Simulation summary

1. K2PbP3 in R-3m: GGA-PBEsol (remark: doubtful) density of states within about 0.4 eV of the Fermi level 0.329 states/eV per atom
2. Hf4CN3 in I4/mmm: WC density of states within about 0.4 eV of the Fermi level 0.246 states/eV per atom
3. NbMo2SnS8 in P-6m2, neutral molybdenum vacancy, 36 atoms/cell: GGA-PBE density of states within about 0.4 eV of the Fermi level 0.390 states/eV per atom
4. HfTa4C5 in C2/m, phosphorus substitutional on carbon (next to 6 Ta), 1 of 15 replaced: GGA-PBE density of states within about 0.4 eV of the Fermi level 0.291 states/eV per atom
5. Li2AuGa in F-43m, germanium substitutional on gallium, 1 of 8 replaced: SCAN density of states within about 0.4 eV of the Fermi level 0.286 states/eV per atom
6. TaSi2 in Fddd, zirconium substitutional on tantalum, 25% Zr-doped: r²SCAN density of states within about 0.4 eV of the Fermi level 0.278 states/eV per atom
7. HfZrMoN3 in P3m1, neutral nitrogen vacancy (site 1 of 6), 48 atoms/cell: optB88-vdW density of states within about 0.4 eV of the Fermi level 0.425 states/eV per atom
8. Hf2GaSb3 in P-4m2: r²SCAN density of states within about 0.4 eV of the Fermi level 0.351 states/eV per atom
9. monoclinic NbTe2 (010) surface in C2/m, 5.5 Å thick layer: r²SCAN density of states within about 0.4 eV of the Fermi level 0.549 states/eV per atom
10. LiTi3Se6 in P-3m1, neutral selenium vacancy (site 1 of 3), 30 atoms/cell: rev-vdW-DF2 density of states within about 0.4 eV of the Fermi level 0.528 states/eV per atom
11. V2AlO4 in Imma: GGA-PBEsol density of states within about 0.4 eV of the Fermi level 0.483 states/eV per atom, spin polarisation near the Fermi level 88.81 %, largest spin moment on one atom 1.806 μB
12. CuAl2-type CrSb2 (101) surface, 8.5 Å thick layer: r²SCAN density of states within about 0.4 eV of the Fermi level 0.577 states/eV per atom, spin polarisation near the Fermi level 10.95 %, largest spin moment on one atom 3.442 μB
13. NbWS2Se2 in P-6m2, P substituting for S, 25% P: LDA density of states within about 0.4 eV of the Fermi level 0.380 states/eV per atom
14. face-centered cubic Al, substitutional mercury atom, 1 of 27 replaced: GGA-PBEsol density of states within about 0.4 eV of the Fermi level 0.381 states/eV per atom
15. InGaNSb in R3m: GGA-PBE density of states within about 0.4 eV of the Fermi level 0.239 states/eV per atom
16. Ga2AsSb in P3m1, neutral Cu interstitial, 36-atom cell: AM05 density of states within about 0.4 eV of the Fermi level 0.169 states/eV per atom
17. Ba2LiOsO6 in Fm-3m, Sb substituting for Os, 1 in 4: revPBE (remark: doubtful) density of states within about 0.4 eV of the Fermi level 0.185 states/eV per atom
18. Ta3B2Si in C2/m: LDA density of states within about 0.4 eV of the Fermi level 0.358 states/eV per atom
19. β-ZrSi in Cmcm, neutral nitrogen interstitial, 24 atoms/cell: GGA-PBE density of states within about 0.4 eV of the Fermi level 0.384 states/eV per atom
20. Ba2Ti6O13 in C2/m: GGA-PBE (remark: doubtful) density of states within about 0.4 eV of the Fermi level 0.282 states/eV per atom
21. Pt3S2Se4 in P-3m1, gallium substitutional on platinum (next to 6 Se), 1 of 12 replaced: r2SCAN+rVV10 density of states within about 0.4 eV of the Fermi level 0.159 states/eV per atom
22. β-LiAl in Fd-3m, neutral Li interstitial, 32-atom cell: GGA-PBEsol density of states within about 0.4 eV of the Fermi level 0.219 states/eV per atom
23. ZrMoS4 in Pmmn, hafnium substitutional on zirconium, 1 of 4 replaced: GGA-PBEsol density of states within about 0.4 eV of the Fermi level 0.564 states/eV per atom
24. NiAl7 in P-1, neutral Al vacancy (next to 11 Al and 1 Ni), 32-atom cell: GGA-PBE density of states within about 0.4 eV of the Fermi level 0.418 states/eV per atom
25. Ti2RuAl in P4/mmm, gallium substitutional on aluminum, 25% Ga-doped: TPSS (remark: doubtful: the average over energy may be far from the value at the Fermi level itself, and can even change the other way) density of states within about 0.4 eV of the Fermi level 0.802 states/eV per atom
26. In3Ga2AsSb4 in R3m, lead substitutional on indium (site 1 of 3), 16.7% Pb-doped: GGA-PBEsol density of states within about 0.4 eV of the Fermi level 0.188 states/eV per atom
27. MgAlB4 in Immm, Hg substituting for Al, 1 in 4: r²SCAN density of states within about 0.4 eV of the Fermi level 0.158 states/eV per atom
28. Si2CGe in R3m, neutral germanium antisite on the silicon site (4-fold site), 28 atoms/cell: RPBE density of states within about 0.4 eV of the Fermi level 0.254 states/eV per atom
29. D019 Ni3Sn, cadmium substitutional on tin, 1 of 6 replaced: GGA-PBEsol (remark: doubtful) density of states within about 0.4 eV of the Fermi level 0.816 states/eV per atom
30. PtSeTe in P3m1: r²SCAN density of states within about 0.4 eV of the Fermi level 0.286 states/eV per atom
31. Ta2NbWAl12 in Pmmm, germanium substitutional on aluminum (site 1 of 6), 1 of 24 replaced: r2SCAN+SOC density of states within about 0.4 eV of the Fermi level 0.205 states/eV per atom
32. MoNbS2Se2 in P-6m2, Cl substituting for Se, 25% Cl: GFN1-xTB (tight binding) density of states within about 0.4 eV of the Fermi level 0.759 states/eV per atom